[ωB97M-V/SMD//B3LYP-D4 with no outer waters] [Ti(C7H4O3)(OH)4]2− in water, octahedral, singlet, ligand bound by 1 carboxyl O and 1 phenolic O; ligand, in any protonation state: salicylate: Wiberg index for Ti bonding to the phenolic O of the ligand = 0.57, Wiberg bond index (WBI) for Ti–O(carboxyl) = 0.39, minimum Ti–OH Wiberg bond order = 0.69, greatest Wiberg bond index from Ti to a hydroxido ligand = 0.75